Simulation summary

Crystal & Symmetry & Case & Theory & Remark & Result \\
\hline
bare cobalt(0001) & - & reaction Ru(tmm)(CO)3 → Ru(tmm)(CO)2* + CO* (Ru(tmm)(CO)3 = tricarbonyl(trimethylenemethane)ruthenium) at a full inhibitor layer of acetylacetone (enol) (bound by Hacac → C5H7O2* + ½ H2; 2.7 per nm²), less one molecule per cell,, 1.47 nm² supercell, gas pressure 10 Pa & transition-state theory on rev-vdW-DF2//r2SCAN+rVV10 & not checked against measurements; a higher saddle may lie on the way; from a constrained structure, not a true saddle; the product can fall back, so it assumes a further step that takes 1 s; with estimated vibrations & log10 of the net rate per site in s⁻¹, ignoring competing reactions (150 °C) -5.8; log10 of the net rate per site in s⁻¹, ignoring competing reactions (250 °C) -4.9; log10 of the net rate per site in s⁻¹, ignoring competing reactions (350 °C) -4.3 \\
sinoite (disilicon dinitride oxide) & - & (V_{N}–F_{O}) defect complex, charge-state-specific ground-state geometry & DFT-HSE06 & not checked against measurements & relaxation volume (charge -2, Fermi level at the valence band top) 0.1 Å³; relaxation volume (charge -2, Fermi level at the conduction band bottom) -18.5 Å³; slope of the formation energy with tensile biaxial strain in the (001) plane (charge -2, Fermi level at the valence band top) -120 meV/%; slope of the formation energy with tensile strain under uniaxial stress along [100] (charge -2, Fermi level at the valence band top) -36 meV/% \\
bare, unpassivated (001) surface of the C54 polymorph of TiSi2 & - & surface Si atom (bonded to 2 Si and 4 Ti, and to In of the adsorbate; level with the adsorbate-free surface's top heavy atom; one of 2 alike) beside reacted InMe3 (split into C2H6In (on Si and Ti) and CH3 (on Si)), at a coverage of 0.64/nm² & RPBE ΔSCF on r2SCAN+rVV10 geometries & its lab check passed, but had no case like this; the thin slab distorts; the surface is metastable, as it has a lower form; other products may be lower & core-level Si 2p3/2 binding energy (from the Fermi level, calibrated to one measured line) 99.12 eV; core-level Si 2p3/2 binding-energy shift (relative to the substrate's own line) 0.04 eV \\
polar orthorhombic Hf0.75Zr0.25O2 (space group Pca2₁) & - & stress-free, Hf24Zr8O64 SQS supercell, one configuration & r2SCAN+rVV10 & - & volume per cation site 33.30 Å³; mean polar displacement of the anions from their fluorite sites 0.287 Å \\
bare monoclinic HfO2(-111) & - & ordered monolayer of the phosphonic acid C12H11O3P (R-PO(OH)2 → RPO3H* + H*, R = biphenyl-4-yl, H* on a surface anion), 2.29 molecules per nm², 1 per cell & r2SCAN+rVV10 on rev-vdW-DF2 geometries & not checked against measurements & reaction energy per molecule (from the uncoated surface and the gas, negative if favourable) -4.27 eV \\
Langmuir–Hinshelwood step MoO2I2* + BH2* → MoO2I* + BH2I* on Mo(321) & - & - & optB88-vdW//rev-vdW-DF2 & the same calculation in rev-vdW-DF2 missed its lab check; only an estimate, as no saddle converged & activation barrier from the separately adsorbed reactants 1.44 eV \\
single Pt atom on free-standing pristine h-BN monolayer & - & - & RPBE on r2SCAN+rVV10 geometries & the same calculation in r2SCAN+rVV10 missed its lab check & binding energy (at its deepest site, against the free atom, positive if bound) 1.03 eV; energy relative to the free atom (at the transition state for passing through) 4.22 eV \\
MoN (molybdenum mononitride) & Pnma, No. 62 & V_Mo–H complex, H adjacent to 1 N & r2SCAN+rVV10 on rescaled r2SCAN geometries & not checked against measurements & binding energy of interstitial H to the vacancy (positive if they attract, without zero-point energy) 1.60 eV; binding energy of interstitial H to the vacancy (positive if they attract, with zero-point energy from r2SCAN) 1.56 eV \\